First-principles data

Compound; Case; Method; Remark; Result
In₂O₃(111) (bixbyite, clean surface); "surface In atom (bonded to 4 O, and to Cl of the adsorbate; 0.9 Å below the adsorbate-free surface's top heavy atom) beside reacted TaCl5 (split into Cl4Ta (on In and O) and Cl (on In)), surface coverage 0.56 nm⁻²"; r2SCAN ΔSCF on r2SCAN+rVV10 geometries; "its lab check passed, but had no case like this; other products may be lower"; "ΔBE(In 3d5/2) vs. the substrate peak 0.45 eV; initial-state contribution to the In 3d5/2 core-level shift relative to the substrate peak 0.41 eV; final-state contribution to the In 3d5/2 core-level shift relative to the substrate peak 0.04 eV"
α-cristobalite SiO₂(101) slab with single (Q3) silanols at a coverage of 4.9 nm⁻²; "In atom (in CH2In; bonded to C, and to 2 O of the surface) of the adsorbed product of the step O-InMe2* → O-In(CH2)* + CH4 (earlier: InMe3 binds at O-H and loses Me as CH4), surface coverage 0.61 nm⁻²"; HSE06 ΔSCF on r2SCAN+rVV10 geometries; "not checked against measurements; the product may have lower forms"; ΔBE(In 3d5/2) vs. In bonded to 3 C in InMe3(g) 0.49 eV
hydroxylated rutile-phase SnO₂(110) with 4.7 on-top OH and 4.7 bridging OH per square nanometre; "In atom (in C2H6In; bonded to 2 C, and to 2 O of the surface) of the adsorbed product of the step O-H* + InMe3 → O-InMe2* + CH4, surface coverage 0.78 nm⁻²"; PBEsol ΔSCF on r2SCAN+rVV10 geometries; "not checked against measurements; the product may have lower forms"; ΔBE(In 3d5/2) vs. In bonded to 3 C in InMe3(g) -0.75 eV
hydroxylated (0001) surface of wurtzite ZnO with 5.6 bridging OH groups per nm²; "In atom (in C4H12InN2; bonded to 2 N, and to 2 O of the surface) of the adsorbed product of the step O-H* + In(NMe2)3 → O-In(NMe2)2* + HNMe2, surface coverage 0.92 nm⁻²"; r2SCAN ΔSCF on r2SCAN+rVV10 geometries; "not checked against measurements; the slab has an unscreened polarization field; the product may have lower forms"; "core-level In 3d5/2 binding-energy shift (relative to In bonded to 3 N in gaseous In(NMe2)3) -3.13 eV; initial-state part of the In 3d5/2 shift (relative to In bonded to 3 N in gaseous In(NMe2)3) -2.21 eV; final-state (screening) part of the In 3d5/2 shift (relative to In bonded to 3 N in gaseous In(NMe2)3) -0.92 eV"
adsorbate-free CoSi₂(111) cut to expose an intact Si-Co-Si sandwich layer; "In atom (in CH3In; bonded to C, and to 3 Si and 3 Co of the surface) of reacted InMe3 (split into CH3In (on Co and Si), CH3 (on Co and Si) and CH3 (on Si)), surface coverage 0.91 nm⁻²"; r2SCAN ΔSCF on r2SCAN+rVV10 geometries; "not checked against measurements; other products may be lower"; "work-function-corrected In 3d5/2 core-level shift relative to In bonded to 3 C in gaseous InMe3 (adsorbate-free surface Φ added) -1.28 eV; initial-state part of the In 3d5/2 shift (relative to In bonded to 3 C in gaseous InMe3, after adding the adsorbate-free surface's work function) 1.70 eV; final-state (screening) part of the In 3d5/2 shift (relative to In bonded to 3 C in gaseous InMe3, after adding the adsorbate-free surface's work function) -2.98 eV"